| Formula | Space group | System | Theory | Remark | Result |
|---|---|---|---|---|---|
| SiH<sub>3</sub>(NiPr<sub>2</sub>) on the bare platinum (111) surface | - | coverage 0.94 per nm², reacted: split into SiC6H14N (on Pt) and 3 × H (on Pt), 3 Si-H bonds opened | r2SCAN+rVV10 | this method missed its lab check; other products may be lower | reaction energy for chemisorption from the gas, with reaction at the surface (negative = exothermic) -4.99 eV |
| gaseous Zr(NMe2)3(dmp) | - | dmp: 3-dimethylaminopropyl | PBE0-D3(BJ) | - | r<sub>min</sub>(Zr–N), centre to ligand 2.050 Å; longest Zr-N bond length, centre to ligand 2.583 Å; Zr-L bond length (L bound through C) 2.285 Å; IAO partial charge of the central Zr atom 1.34 e; Q<sub>Bader</sub> of the central Zr 2.35 e |
| ordered inverse spinel SnZn<sub>2</sub>O<sub>4</sub> | P4<sub>1</sub>22, #91 | Ga incorporated on the Zn sublattice (Ga<sub>Zn</sub>), site 4a, first coordination shell 6 × O, average site–O distance 2.13 Å | HSE06 + a hydrogenic model with r2SCAN's band mass | the host's gap may be too narrow; this method missed its lab check | E(1+/0) - E<sub>VBM</sub> 3.30 eV; E<sub>CBM</sub> - E(1+/0) 0.03 eV |
| tetragonal (P42/nmc) HfO2 with Al on 6.25% of the cation sites and Nb on 6.25% of the cation sites | - | clamped to the polar phase's (001) plane at -2% biaxial strain, in its own lowest orientation, one quasi-random Hf28Al2Nb2O64 cell | DFT (LDA) | the same calculation in r2SCAN+rVV10 missed its lab check; the tetragonal cell is distorted, and is tetragonal only on average | ⟨ε^S⟩, static relative permittivity 26.3; static ε<sub>r</sub> normal to the film (constant strain, C<sub>4</sub> axis along the film normal) 17.9; minimum principal value of the static relative permittivity tensor at fixed strain 17.8; intermediate principal clamped static permittivity ε^S 26.8; maximum principal static dielectric constant, strain-clamped 34.2 |
| C-doped Rh Σ5 (210)[001] symmetric tilt grain boundary (fcc) | - | 0.81 nm² per solute atom | DFT-r2SCAN | not checked against measurements; the host has moments that may be an artifact | free surface segregation energy E<sub>seg</sub> (bulk Rh interstitial reference, most stable site on either fracture surface, exothermic negative) -1.32 eV |
| Si(100)-(2×1) with H-Si-Si-H surface dimers (one H per dimer atom) | - | reaction Si-H* + HfCp2Cl2 → Si-Hf(C5H5)Cl2* + CpH (HfCp2Cl2 = dichlorobis(cyclopentadienyl)hafnium), 1.18 nm² surface unit cell, gas-phase pressure of 10 Pa | transition-state theory on ωB97M-V//r2SCAN+rVV10 | r2SCAN+rVV10 missed its lab check on sticking probabilities; with estimated vibrations | log10 of the first-order rate constant for reaction of the adsorbed species, in s⁻¹, at 250 °C -11.0 |
| Ca (single atom) / free-standing pristine 1L 1T-TiS<sub>2</sub> | - | where the atom settles on the sheet | r2SCAN+rVV10 | this method missed its lab check | distance of the atom from the monolayer mid-plane 3.02 Å |
| perovskite BaTiO<sub>3</sub> with 4 Ti replaced by Zr in a supercell of 8 formula units | - | one quasi-random cell, stress-free, space group Cc, pseudocubic axes a ≤ b ≤ c, single domain at 0 K and fixed strain | DFT (LDA) | the same calculation in r2SCAN+rVV10 missed its lab check; the cell is polar, so this may be a frozen ferroelectric's response | ⟨ε<sub>s</sub>⟩ 80.0; ε<sub>s</sub> along a 70.8; static dielectric constant along b 84.6; static ε<sub>r</sub> along c 84.6 |